Computed values

1. YFeB₂ [Pnma, no. 62]: r²SCAN total magnetic moment per atom 0.00 Bohr magnetons per atom
2. TiNbB₂ [Cmcm, no. 63]: r²SCAN total magnetic moment per atom 0.00 Bohr magnetons per atom